Computed values

crystal & system & theory & remark & change in adsorption energy from the clean surface (positive if weaker) [eV] \\
\hline
MeCp-precovered Rh(111) (1.9 ligands/nm²) with adsorbed CH$_3$CH(CH$_3$)OH & 1.57 nm² surface supercell & r²SCAN+rVV10//rev-vdW-DF2 & the same calculation in rev-vdW-DF2 missed its lab check on clean surfaces; the slab's lower magnetic state isn't used; the clean surface's cell may differ in width; it binds differently on the clean surface & 0.18 \\
Ru(hfac)2(CO)2 adsorbed on Ru(0001) precovered with 12.6 Si per nm² & 1.59 nm² cell, hfac: hexafluoroacetylacetonate & optB88-vdW//rev-vdW-DF2 & the same calculation in rev-vdW-DF2 missed its lab check on clean surfaces; an adsorbed state may be short-lived; the layer has a lower arrangement that the search missed; the search may have missed a lower arrangement of the layer; the clean surface was searched harder than the layer & 2.01 \\
Ir(CH3NC(CH3)NCH2)(CO)2 adsorbed on Ir(111) precovered with 6.2 CN per nm² & 1.61 nm² surface supercell & RPBE//rev-vdW-DF2 & the same calculation in rev-vdW-DF2 missed its lab check on clean surfaces; the layer rearranges into a higher form than its reference, and a lower one may exist; the search may have missed a lower arrangement of the layer; it binds differently on the clean surface & 0.70 \\
SiH$_3$SiHSiH$_3$ adsorbed on a silicon-terminated TaSi$_2$(10$\bar{1}$2) slab precovered with 9.2 chlorine atoms per nm² & 1.53 nm² surface supercell & rev-vdW-DF2 & this method missed its lab check on clean surfaces; the surface itself rearranges; the layer rearranges into a higher form than its reference, and a lower one may exist; an adsorbate has partly split; an adsorbed state may be short-lived; the layer has a lower arrangement that the search missed; may include a further rebuilding of the surface; the layer is metastable & 1.91 \\
NiCp(NO) adsorbed on Ni-terminated δ-Ni2Si(100) (axes b < a < c) precovered with 15.3 Si per nm² & 1.05 nm² surface supercell & rev-vdW-DF2 & this method missed its lab check on clean surfaces; an adsorbate's ring lies on the surface, and has nearly left its metal; it binds differently on the clean surface & 0.37 \\
N(CH3)2 adsorbed on Si-terminated tetragonal MoSi2(112) precovered with 1.2 N(CH3)2 per nm² & 1.65 nm² cell & optB88-vdW//rev-vdW-DF2 & the same calculation in rev-vdW-DF2 missed its lab check on clean surfaces; the clean surface's cell may differ in width & 0.01 \\
SiH$_3$SiHSiH$_3$ adsorbed on the Si-terminated (111) face of CoSi$_2$ after preadsorption of 1.8 PF$_3$ species per nm² & 1.12 nm² surface supercell & rev-vdW-DF2 & this method missed its lab check on clean surfaces; an adsorbed state may be short-lived; a bond is so stretched that an adsorbate may be little more than its pieces & 0.42 \\
MoI4 adsorbed on Si-terminated Mo3Si(110) precovered with 7.4 CH3 per nm² & 1.35 nm² cell & rev-vdW-DF2 & this method missed its lab check on clean surfaces; it may split as it lands; the layer has a lower arrangement that the search missed; it binds differently on the clean surface & 3.54 \\